Calculated properties

We ran r²SCAN on LaW2Si2C (P4/mmm) (remark: metallic, and in good metals electrons carry most of the heat) and found that its electronic thermal conductivity by Wiedemann Franz at 300 K is 19 W/(m K), its bulk over shear modulus is 1.53, its longitudinal sound speed is 6.00 km/s, its transverse sound speed is 3.54 km/s, its mean sound speed is 3.92 km/s, its Debye temperature is 460 K and its minimum lattice thermal conductivity is 1.1 W/(m K).
When Sn5SbTe4 (I4/mmm) is calculated with r2SCAN+rVV10 (remark: metallic, and in good metals electrons carry most of the heat), the electronic thermal conductivity by Wiedemann Franz at 300 K (PBEsol) is 12 W/(m K), the bulk over shear modulus is 1.84, the longitudinal sound speed is 3.54 km/s, the transverse sound speed is 1.99 km/s, the mean sound speed is 2.21 km/s, the Debye temperature is 210 K and the minimum lattice thermal conductivity is 0.42 W/(m K).
When ScAu2 (I4/mmm) is calculated with r²SCAN (remark: metallic, and in good metals electrons carry most of the heat), the electronic thermal conductivity by Wiedemann Franz at 300 K is 73 W/(m K), the bulk over shear modulus is 2.56, the longitudinal sound speed is 3.90 km/s, the transverse sound speed is 1.98 km/s, the mean sound speed is 2.21 km/s, the Debye temperature is 250 K and the minimum lattice thermal conductivity is 0.63 W/(m K).
We ran r²SCAN on Ni5Ir (P-62m) (remark: metallic, and in good metals electrons carry most of the heat) and found that its electronic thermal conductivity by Wiedemann Franz at 300 K (PBEsol) is 41 W/(m K), its bulk over shear modulus is 2.60, its longitudinal sound speed is 5.53 km/s, its transverse sound speed is 2.79 km/s, its mean sound speed is 3.12 km/s, its Debye temperature is 415 K and its minimum lattice thermal conductivity is 1.2 W/(m K).
When HfZrB4 (P6/mmm) is calculated with r²SCAN (remark: metallic, and in good metals electrons carry most of the heat), the electronic thermal conductivity by Wiedemann Franz at 300 K is 140 W/(m K), the bulk over shear modulus is 1.01, the longitudinal sound speed is 8.21 km/s, the transverse sound speed is 5.36 km/s, the mean sound speed is 5.88 km/s, the Debye temperature is 810 K and the minimum lattice thermal conductivity is 2.3 W/(m K).
We ran r²SCAN on V2CP MAX phase (remark: metallic, and in good metals electrons carry most of the heat) and found that its electronic thermal conductivity by Wiedemann Franz at 300 K is 38 W/(m K), its bulk over shear modulus is 1.45, its longitudinal sound speed is 9.15 km/s, its transverse sound speed is 5.48 km/s, its mean sound speed is 6.06 km/s, its Debye temperature is 811 K and its minimum lattice thermal conductivity is 2.3 W/(m K).
When Sc2AlN (P63/mmc) is calculated with r²SCAN (remark: metallic, and in good metals electrons carry most of the heat), the electronic thermal conductivity by Wiedemann Franz at 300 K is 21 W/(m K), the bulk over shear modulus is 1.36, the longitudinal sound speed is 8.16 km/s, the transverse sound speed is 4.97 km/s, the mean sound speed is 5.49 km/s, the Debye temperature is 647 K and the minimum lattice thermal conductivity is 1.6 W/(m K).
We ran r²SCAN on HfZrIn (I4mm) (remark: metallic, and in good metals electrons carry most of the heat) and found that its electronic thermal conductivity by Wiedemann Franz at 300 K is 16 W/(m K), its bulk over shear modulus is 3.47, its longitudinal sound speed is 3.99 km/s, its transverse sound speed is 1.82 km/s, its mean sound speed is 2.05 km/s, its Debye temperature is 217 K and its minimum lattice thermal conductivity is 0.54 W/(m K).
We ran r²SCAN on LaRhSi3 (I4mm) (remark: metallic, and in good metals electrons carry most of the heat) and found that its electronic thermal conductivity by Wiedemann Franz at 300 K is 25 W/(m K), its bulk over shear modulus is 1.85, its longitudinal sound speed is 5.90 km/s, its transverse sound speed is 3.31 km/s, its mean sound speed is 3.68 km/s, its Debye temperature is 418 K and its minimum lattice thermal conductivity is 1.0 W/(m K). In the lab, it shows a Debye temperature of 357 K (BaNiSn3 type, calorimetric, low-temperature heat capacity).
When Ta2V3Mo (R-3m) is calculated with r²SCAN (remark: metallic, and in good metals electrons carry most of the heat), the electronic thermal conductivity by Wiedemann Franz at 300 K is 51 W/(m K), the bulk over shear modulus is 2.54, the longitudinal sound speed is 5.57 km/s, the transverse sound speed is 2.83 km/s, the mean sound speed is 3.17 km/s, the Debye temperature is 380 K and the minimum lattice thermal conductivity is 1.0 W/(m K).
When TiTaSi (P-62m) is calculated with r²SCAN (remark: metallic, and in good metals electrons carry most of the heat), the electronic thermal conductivity by Wiedemann Franz at 300 K is 7.8 W/(m K), the bulk over shear modulus is 1.82, the longitudinal sound speed is 6.02 km/s, the transverse sound speed is 3.39 km/s, the mean sound speed is 3.77 km/s, the Debye temperature is 448 K and the minimum lattice thermal conductivity is 1.1 W/(m K).
When Sc3Se4 (C2/m) is calculated with r²SCAN (remark: metallic, and in good metals electrons carry most of the heat), the electronic thermal conductivity by Wiedemann Franz at 300 K is 20 W/(m K), the bulk over shear modulus is 1.40, the longitudinal sound speed is 4.95 km/s, the transverse sound speed is 2.99 km/s, the mean sound speed is 3.31 km/s, the Debye temperature is 347 K and the minimum lattice thermal conductivity is 0.75 W/(m K).
When In3Se4 (R-3m) is calculated with r2SCAN+rVV10 (remark: metallic, and in good metals electrons carry most of the heat), the electronic thermal conductivity by Wiedemann Franz at 300 K (r2SCAN) is 7.4 W/(m K), the bulk over shear modulus is 2.04, the longitudinal sound speed is 3.29 km/s, the transverse sound speed is 1.79 km/s, the mean sound speed is 2.00 km/s, the Debye temperature is 203 K and the minimum lattice thermal conductivity is 0.44 W/(m K).
When YPd2Al3 (P6/mmm) is calculated with r²SCAN (remark: metallic, and in good metals electrons carry most of the heat), the electronic thermal conductivity by Wiedemann Franz at 300 K is 50 W/(m K), the bulk over shear modulus is 1.71, the longitudinal sound speed is 6.02 km/s, the transverse sound speed is 3.45 km/s, the mean sound speed is 3.83 km/s, the Debye temperature is 439 K and the minimum lattice thermal conductivity is 1.1 W/(m K).
We ran r2SCAN+rVV10 on Ta2Te3 (C2/m) (remark: metallic, and in good metals electrons carry most of the heat) and found that its electronic thermal conductivity by Wiedemann Franz at 300 K (r2SCAN) is 3.4 W/(m K), its bulk over shear modulus is 1.65, its longitudinal sound speed is 2.88 km/s, its transverse sound speed is 1.67 km/s, its mean sound speed is 1.85 km/s, its Debye temperature is 185 K and its minimum lattice thermal conductivity is 0.39 W/(m K).
We ran r²SCAN on LaAuGa (Imm2) (remark: metallic, and in good metals electrons carry most of the heat) and found that its electronic thermal conductivity by Wiedemann Franz at 300 K is 17 W/(m K), its bulk over shear modulus is 2.11, its longitudinal sound speed is 3.64 km/s, its transverse sound speed is 1.96 km/s, its mean sound speed is 2.19 km/s, its Debye temperature is 228 K and its minimum lattice thermal conductivity is 0.52 W/(m K).
We ran r²SCAN on Mg6PdAg2 (P-3m1) (remark: metallic, and in good metals electrons carry most of the heat) and found that its electronic thermal conductivity by Wiedemann Franz at 300 K is 140 W/(m K), its bulk over shear modulus is 2.14, its longitudinal sound speed is 4.60 km/s, its transverse sound speed is 2.47 km/s, its mean sound speed is 2.76 km/s, its Debye temperature is 310 K and its minimum lattice thermal conductivity is 0.75 W/(m K).
We ran r²SCAN on ScRhCuSi2 (I-4m2) (remark: metallic, and in good metals electrons carry most of the heat) and found that its electronic thermal conductivity by Wiedemann Franz at 300 K is 31 W/(m K), its bulk over shear modulus is 2.60, its longitudinal sound speed is 6.20 km/s, its transverse sound speed is 3.13 km/s, its mean sound speed is 3.51 km/s, its Debye temperature is 424 K and its minimum lattice thermal conductivity is 1.1 W/(m K).
When Y4Rh3Pd (P4/mmm) is calculated with r²SCAN (remark: metallic, and in good metals electrons carry most of the heat), the electronic thermal conductivity by Wiedemann Franz at 300 K is 81 W/(m K), the bulk over shear modulus is 3.33, the longitudinal sound speed is 4.44 km/s, the transverse sound speed is 2.06 km/s, the mean sound speed is 2.31 km/s, the Debye temperature is 253 K and the minimum lattice thermal conductivity is 0.64 W/(m K).
We ran r²SCAN on RuRhGaGe (F-43m) (remark: metallic, and in good metals electrons carry most of the heat) and found that its electronic thermal conductivity by Wiedemann Franz at 300 K is 37 W/(m K), its bulk over shear modulus is 3.13, its longitudinal sound speed is 5.43 km/s, its transverse sound speed is 2.57 km/s, its mean sound speed is 2.89 km/s, its Debye temperature is 361 K and its minimum lattice thermal conductivity is 1.0 W/(m K).
We ran r²SCAN on VPd2Ag (P4/mmm) (remark: metallic, and in good metals electrons carry most of the heat) and found that its electronic thermal conductivity by Wiedemann Franz at 300 K (PBEsol) is 36 W/(m K), its bulk over shear modulus is 2.78, its longitudinal sound speed is 4.61 km/s, its transverse sound speed is 2.27 km/s, its mean sound speed is 2.55 km/s, its Debye temperature is 306 K and its minimum lattice thermal conductivity is 0.83 W/(m K).
When Tb2MgGe2 (P4/mbm) is calculated with r²SCAN (remark: metallic, and in good metals electrons carry most of the heat), the electronic thermal conductivity by Wiedemann Franz at 300 K is 19 W/(m K), the bulk over shear modulus is 1.28, the longitudinal sound speed is 4.72 km/s, the transverse sound speed is 2.92 km/s, the mean sound speed is 3.22 km/s, the Debye temperature is 340 K and the minimum lattice thermal conductivity is 0.74 W/(m K).
When LaPdIn4 (Cmcm) is calculated with r²SCAN (remark: metallic, and in good metals electrons carry most of the heat), the electronic thermal conductivity by Wiedemann Franz at 300 K is 29 W/(m K), the bulk over shear modulus is 2.21, the longitudinal sound speed is 3.75 km/s, the transverse sound speed is 2.00 km/s, the mean sound speed is 2.23 km/s, the Debye temperature is 230 K and the minimum lattice thermal conductivity is 0.52 W/(m K).
We ran r²SCAN on Mg3Au2In (P4/mmm) (remark: metallic, and in good metals electrons carry most of the heat) and found that its electronic thermal conductivity by Wiedemann Franz at 300 K is 95 W/(m K), its bulk over shear modulus is 3.27, its longitudinal sound speed is 3.34 km/s, its transverse sound speed is 1.56 km/s, its mean sound speed is 1.76 km/s, its Debye temperature is 195 K and its minimum lattice thermal conductivity is 0.50 W/(m K).
When Sc3MgO (Pmmm) is calculated with r²SCAN (remark: metallic, and in good metals electrons carry most of the heat), the electronic thermal conductivity by Wiedemann Franz at 300 K is 24 W/(m K), the bulk over shear modulus is 1.57, the longitudinal sound speed is 6.78 km/s, the transverse sound speed is 3.98 km/s, the mean sound speed is 4.41 km/s, the Debye temperature is 495 K and the minimum lattice thermal conductivity is 1.2 W/(m K).
When Cu3GeS4 (I-42m) is calculated with r²SCAN (remark: metallic, and in good metals electrons carry most of the heat), the electronic thermal conductivity by Wiedemann Franz at 300 K is 23 W/(m K), the bulk over shear modulus is 2.55, the longitudinal sound speed is 5.40 km/s, the transverse sound speed is 2.74 km/s, the mean sound speed is 3.07 km/s, the Debye temperature is 349 K and the minimum lattice thermal conductivity is 0.88 W/(m K).
When L12 ScGa3 is calculated with r²SCAN (remark: metallic, and in good metals electrons carry most of the heat), the electronic thermal conductivity by Wiedemann Franz at 300 K is 58 W/(m K), the bulk over shear modulus is 2.08, the longitudinal sound speed is 4.67 km/s, the transverse sound speed is 2.53 km/s, the mean sound speed is 2.82 km/s, the Debye temperature is 328 K and the minimum lattice thermal conductivity is 0.82 W/(m K).
When Y3Pd2 (R-3) is calculated with r²SCAN (remark: metallic, and in good metals electrons carry most of the heat), the electronic thermal conductivity by Wiedemann Franz at 300 K is 3.1 W/(m K), the bulk over shear modulus is 7.72, the longitudinal sound speed is 3.58 km/s, the transverse sound speed is 1.19 km/s, the mean sound speed is 1.35 km/s, the Debye temperature is 139 K and the minimum lattice thermal conductivity is 0.39 W/(m K).
We ran r²SCAN on MgHfGa2 (P4/mmm) (remark: metallic, and in good metals electrons carry most of the heat) and found that its electronic thermal conductivity by Wiedemann Franz at 300 K is 70 W/(m K), its bulk over shear modulus is 1.50, its longitudinal sound speed is 4.70 km/s, its transverse sound speed is 2.80 km/s, its mean sound speed is 3.10 km/s, its Debye temperature is 355 K and its minimum lattice thermal conductivity is 0.85 W/(m K).
When SrMg2Cu2Ge2 (R-3m) is calculated with r²SCAN (remark: metallic, and in good metals electrons carry most of the heat), the electronic thermal conductivity by Wiedemann Franz at 300 K is 39 W/(m K), the bulk over shear modulus is 1.38, the longitudinal sound speed is 4.99 km/s, the transverse sound speed is 3.03 km/s, the mean sound speed is 3.35 km/s, the Debye temperature is 370 K and the minimum lattice thermal conductivity is 0.85 W/(m K).
When Nb4Al3 (P6/mmm) is calculated with r²SCAN (remark: metallic, and in good metals electrons carry most of the heat), the electronic thermal conductivity by Wiedemann Franz at 300 K is 15 W/(m K), the bulk over shear modulus is 1.77, the longitudinal sound speed is 6.73 km/s, the transverse sound speed is 3.82 km/s, the mean sound speed is 4.25 km/s, the Debye temperature is 495 K and the minimum lattice thermal conductivity is 1.2 W/(m K).
We ran r²SCAN on Ca3Pd (Pnma) (remark: metallic, and in good metals electrons carry most of the heat) and found that its electronic thermal conductivity by Wiedemann Franz at 300 K is 28 W/(m K), its bulk over shear modulus is 2.08, its longitudinal sound speed is 3.95 km/s, its transverse sound speed is 2.14 km/s, its mean sound speed is 2.39 km/s, its Debye temperature is 225 K and its minimum lattice thermal conductivity is 0.46 W/(m K).